{"formula": "RbSrCaO6I", "sg": "R3", "case": "at 5 GPa", "xc": "PBEsol0", "mean atomic volume [Å³/atom]": 15}
{"formula": "CaMnP2Rh", "sg": "#119", "xc": "mBEEF", "mean atomic volume [Å³/atom]": 16}
{"formula": "Sc2N", "sg": "I41/amd", "xc": "r2SCAN meta-GGA", "electronic density of states near the Fermi level (within about 0.2 eV) [states/eV per atom]": 0.935, "free-carrier plasma energy averaged over all directions [eV]": 2.461, "Drude plasma frequency for light polarized in the basal plane [eV]": 2.242, "Drude ħω_p (c-axis component) [eV]": 2.849, "orientationally averaged ρλ figure of merit [10⁻¹⁶ Ω m²]": 18.55, "in-plane ρλ product [10⁻¹⁶ Ω m²]": 19.52}
{"formula": "Rh6ZnAgGa4", "sg": "I4/mmm", "xc": "optB86b-vdW", "remark": "doubtful: it includes the strain energy of another functional's geometry", "formation energy [eV/atom]": -0.5}
{"formula": "BeCdSe5Zn3", "sg": "#44", "xc": "r2SCAN meta-GGA", "low-frequency dielectric constant": 9}
{"formula": "BMg2", "sg": "#164", "xc": "DFT-LDA", "formation energy [eV/atom]": 0.0}
{"formula": "V4MoAl", "sg": "P4/mmm", "case": "at 6 GPa", "xc": "DFT (PBEsol)", "electronic density of states near the Fermi level (within about 0.2 eV) [states/eV per atom]": 0.774}
{"formula": "B2Cl3I3", "sg": "P-6", "case": "at 1 GPa", "xc": "HSE06+D3", "remark": "without LO-TO splitting", "highest Γ-point phonon frequency [cm^-1]": 949}
{"formula": "Ni2RuW", "sg": "#119", "xc": "DFT (PBEsol)", "remark": "without LO-TO splitting", "highest Γ-point phonon frequency [cm^-1]": 244}
{"formula": "FeB2 (iron diboride)", "sg": "#59", "xc": "DFT-LDA", "formation energy [eV/atom]": -0.3}
{"formula": "CsSrInBr6", "sg": "P312", "xc": "optB88-vdW", "remark": "doubtful: it relaxed to a cell whose proportions differ from the given one's by over 8%; without LO-TO splitting", "highest Γ-point phonon frequency [cm^-1]": 172}
{"formula": "GeTa3C3Sn", "sg": "Amm2", "xc": "PET-MAD-S 1.6 (machine-learned potential)", "formation energy [eV/atom]": 0.3}
{"formula": "SiTiZn2", "sg": "#123", "case": "+2% biaxial strain in the (001) plane", "xc": "rSCAN", "mean atomic volume [Å³/atom]": 14}
{"formula": "AlNi2", "sg": "#139", "case": "on the lattice of Pt2Al", "xc": "r2SCAN meta-GGA", "mean NN distance [angstrom]": 2.650, "average nearest-neighbor distance at the 13-coordinate Ni site [angstrom]": 2.819}
{"formula": "LaLi3Sb2", "sg": "#164", "xc": "DFT-LDA", "mean atomic volume [Å³/atom]": 22}
{"formula": "SnSSe", "sg": "I41md", "xc": "r2SCAN meta-GGA", "remark": "without LO-TO splitting", "highest Γ-point phonon frequency [cm^-1]": 304}
{"formula": "AgAsO3", "sg": "#12", "xc": "DFT-LDA", "remark": "doubtful: the gap is so narrow that the bands may be inverted", "hole effective mass (harmonic mean over directions) [mₑ]": 0.538}
{"formula": "zirconium carbosulfide MAX phase", "xc": "HSE06 hybrid DFT", "electronic density of states near the Fermi level (within about 0.2 eV) [states/eV per atom]": 0.182}
{"formula": "AsCdScSe", "sg": "#160", "xc": "DFT-LDA", "mean atomic volume [Å³/atom]": 27}
{"formula": "CuGa2Pd", "sg": "#123", "case": "on the lattice of PdCuAl2", "xc": "AM05", "remark": "doubtful", "Fermi-surface average of v_F [10⁵ m/s]": 10.86}
{"formula": "LuHAt2", "sg": "P63/mmc", "case": "at 4 GPa", "xc": "HSE06+D3", "dilatation ΔV/V [%]": -12.33}
{"formula": "CaMgS2", "sg": "#123", "case": "+1.2% biaxial strain in the (001) plane", "xc": "DFT-LDA", "strain-induced change in total energy [meV per atom]": 2.681, "average in-plane normal stress (+ tensile, − compressive) [GPa]": 1.973}
{"formula": "A-type lanthana", "case": "+1% uniaxial strain along [1-100]", "xc": "HSE06+BSE", "remark": "doubtful", "binding energy of the first direct exciton [eV]": 0.490, "n_BSE(589 nm)": 2.208, "measured": "unstrained La2O3 (P-3m1): refractive index 1.89 (at 2000 nm)"}
{"formula": "Zr3C2As", "sg": "P63/mmc", "xc": "DFT-LDA", "remark": "doubtful: it includes the strain energy of another functional's geometry", "formation energy [eV/atom]": -1.0}